Crystal, Space group, Theory, Result
intermetallic Mg₃Zn₂, No. 136, r²SCAN, CIELAB lightness 93; a* (CIELAB colour) -1; colour coordinate b* 0.00; metric chroma C*ab 1
Cs₂RbOsO₄ (cesium rubidium osmium oxide), No. 5, r²SCAN, average atomic basin volume of cesium from Bader analysis 33.2 Å3; average atomic basin volume of rubidium from Bader analysis 26.0 Å3; average atomic basin volume of osmium from Bader analysis 19.6 Å3; average atomic basin volume of oxygen from Bader analysis 16.6 Å3